DFT results

AlN, Ca–Zn defect pair (Ca_Al–Zn_Al), charge -1, spin 1/2, about Cs symmetry, nucleus: Al with 4 N at 1.87 to 1.90 Å, 4.5 Å from the atom with the most spin, mean of 2 alike by DD-PBE0 on HSE06 geometries → quadrupole coupling eQVzz/h of ²⁷Al 2.46 MHz, net spin on the atom (in its Voronoi cell) 0.004 electrons
sapphire (Al2O3), Re-for-Al substitution, charge +2, spin 1, about C1 symmetry, nucleus: Al with 6 O at 1.84 to 1.96 Å, 3.33 Å from the atom with the most spin, the higher in axial coupling's size of 2 such by DD-PBE0 on HSE06 geometries → quadrupole coupling eQVzz/h of ²⁷Al -1.96 MHz, net spin on the atom (in its Voronoi cell) 0.006 electrons